Simulation summary

crystal; space group; theory; result
CoRh2Pt; P4/mmm, No. 123; DFT-r2SCAN; "total DOS at the Fermi energy calculated with SOC 0.80 per eV per atom; spin-orbit-corrected cohesive energy E_coh 5.13 eV atom⁻¹"
Au4InGeSb2; Fmmm, No. 69; DFT-r2SCAN; total DOS at the Fermi energy calculated with SOC 0.46 per eV per atom
Au8GaAl2; C2/m; DFT-r2SCAN; total DOS at the Fermi energy calculated with SOC 0.22 per eV per atom
ThZr2Sn; Cmcm, No. 63; DFT-r2SCAN; total DOS at the Fermi energy calculated with SOC 0.68 per eV per atom
Sr2PtGa2; C2/m, No. 12; DFT-r2SCAN; total DOS at the Fermi energy calculated with SOC 0.65 per eV per atom
Ag2AuBr6; P21/c, No. 14; r2SCAN+rVV10; total DOS at the Fermi energy calculated with SOC 0.32 per eV per atom
TaV2Ir; P42/mmc, No. 131; DFT-r2SCAN; "total DOS at the Fermi energy calculated with SOC 0.51 per eV per atom; spin-orbit-corrected cohesive energy E_coh 6.28 eV atom⁻¹"
LaBi2; Cmmm, No. 65; r2SCAN+rVV10; total DOS at the Fermi energy calculated with SOC 0.45 per eV per atom
Ag3TcI2Cl6; C2/m, No. 12; r2SCAN+rVV10; total DOS at the Fermi energy calculated with SOC 0.38 per eV per atom
Ag3Sn; P-6m2, No. 187; DFT-r2SCAN; total DOS at the Fermi energy calculated with SOC 0.33 per eV per atom
YHf3Ir2; Pmc21, No. 26; DFT-r2SCAN; "total DOS at the Fermi energy calculated with SOC 0.76 per eV per atom; spin-orbit-corrected cohesive energy E_coh 6.64 eV atom⁻¹"
Fe3RhPt6; P21/m; DFT-r2SCAN; "total DOS at the Fermi energy calculated with SOC 0.66 per eV per atom; spin-orbit-corrected cohesive energy E_coh 5.21 eV atom⁻¹"
RhIr5Ga6; Cmmm, No. 65; DFT-r2SCAN; total DOS at the Fermi energy calculated with SOC 0.31 per eV per atom
Co2TaTe2; Pnma, No. 62; r2SCAN+rVV10; total DOS at the Fermi energy calculated with SOC 0.30 per eV per atom
Pt3Zn8; C2/m, No. 12; DFT-r2SCAN; "total DOS at the Fermi energy calculated with SOC 0.22 per eV per atom; spin-orbit-corrected cohesive energy E_coh 2.91 eV atom⁻¹"
ordered Hf0.5Ti1.5Rh; P4mm, No. 99; DFT-r2SCAN; "total DOS at the Fermi energy calculated with SOC 0.46 per eV per atom; spin-orbit-corrected cohesive energy E_coh 5.72 eV atom⁻¹"
Y3Rh2IrSn3; P-62m, No. 189; DFT-r2SCAN; total DOS at the Fermi energy calculated with SOC 0.88 per eV per atom
BaAuSb; I41md; r2SCAN+rVV10; total DOS at the Fermi energy calculated with SOC 0.04 per eV per atom
La4AuSn8; Pmm2, No. 25; DFT-r2SCAN; total DOS at the Fermi energy calculated with SOC 0.33 per eV per atom
Ti4AuC3; P63/mmc; DFT-r2SCAN; total DOS at the Fermi energy calculated with SOC 0.36 per eV per atom
Sn4AsSe3; I4/mmm, No. 139; r2SCAN+rVV10; total DOS at the Fermi energy calculated with SOC 0.34 per eV per atom
CrPd2Pt5; I4/mmm; DFT-r2SCAN; total DOS at the Fermi energy calculated with SOC 1.26 per eV per atom
HfAu4Zn5; P4/mmm; DFT-r2SCAN; total DOS at the Fermi energy calculated with SOC 0.35 per eV per atom
HfTaGa; Fmmm, No. 69; DFT-r2SCAN; total DOS at the Fermi energy calculated with SOC 0.30 per eV per atom
Ca5Pt2; C2/c, No. 15; DFT-r2SCAN; "total DOS at the Fermi energy calculated with SOC 0.56 per eV per atom; spin-orbit-corrected cohesive energy E_coh 3.67 eV atom⁻¹"
Dy2Au2Sn; P42/mnm, No. 136; DFT-r2SCAN; total DOS at the Fermi energy calculated with SOC 0.33 per eV per atom
Ca2BiAs; P4/mmm, No. 123; r2SCAN+rVV10; total DOS at the Fermi energy calculated with SOC 0.41 per eV per atom
Y5Sb4P; I4/mmm; r2SCAN+rVV10; total DOS at the Fermi energy calculated with SOC 0.12 per eV per atom
CaAgAu2Zn2; P-3m1, No. 164; DFT-r2SCAN; total DOS at the Fermi energy calculated with SOC 0.33 per eV per atom
BaPt4Sn12; Im-3, No. 204; DFT-r2SCAN; total DOS at the Fermi energy calculated with SOC 0.47 per eV per atom
CoRhPt2; P4/mmm, No. 123; DFT-r2SCAN; "total DOS at the Fermi energy calculated with SOC 0.90 per eV per atom; spin-orbit-corrected cohesive energy E_coh 5.14 eV atom⁻¹"